Simulation summary

HSE gives the (110) facet of LaTa2Ru3 (P4/mmm) (slab thickness = 6.6 Å) (remark: doubtful: it includes the strain energy of another functional's geometry) a surface energy of 2.17 J/m².
HSE predicts that the (11-20) facet of RbGaPH (P3m1) (slab thickness = 5.9 Å) has a surface energy of 0.39 J/m².
WC predicts that the (010) facet of Mn4GaAl5 (C2/m) (slab thickness = 7.9 Å) (remark: doubtful: it includes the strain energy of another functional's geometry) has a surface energy of 1.90 J/m².
GGA-PBEsol gives the (10-10) facet of NiCuSn6 (R-3) (slab thickness = 8.9 Å) (remark: doubtful: the cells may differ in a second way, such as a distortion that only some of them made, so their differences needn't come from the stated change) a surface energy of 0.56 J/m².
WC gives the (100) facet of LaGaAl3 (I4mm) (slab thickness = 8.5 Å) (remark: doubtful: it includes the strain energy of another functional's geometry) a surface energy of 1.03 J/m².
GGA-PBEsol gives the (100) surface of HgP2 (P43212) (7.9 Å film) a surface energy of 0.71 J/m².
r²SCAN predicts that the (11-20) facet of Ir2Cu3Al3 (P3m1) (slab thickness = 4.2 Å) has a surface energy of 1.69 J/m².
HSE12 gives the (100) facet of PtSnS (Pca21) (slab thickness = 6.1 Å) (remark: doubtful: it includes the strain energy of another functional's geometry) a surface energy of 0.59 J/m².
LDA+SOC gives the (001) surface of UWC2 (Pnma) (11.0 Å film) (remark: doubtful: it includes the strain energy of another functional's geometry) a surface energy of 3.51 J/m².
GGA-PBEsol predicts that the (100) surface of SrPdSi3 (I4mm) (6.4 Å film) has a surface energy of 1.03 J/m².
HISS predicts that the (001) facet of Nb4SbSe8 (F-43m) (slab thickness = 15.8 Å) (remark: doubtful: it includes the strain energy of another functional's geometry) has a surface energy of 0.06 J/m².
r²SCAN predicts that the (100) facet of NbPd2 (I4/mmm) (slab thickness = 5.0 Å) has a surface energy of 2.31 J/m².